Q: What does r2SCAN+rVV10 give for MoHgF6 (Fm-3m, cubic)?
A: The calculated energy band gap is 0.3 eV.

Task: estimate the HSE06+D3 result for C22H24S2 (P-1, triclinic) (at 2 gigapascals).
Answer: calculated energy band gap 3.3 eV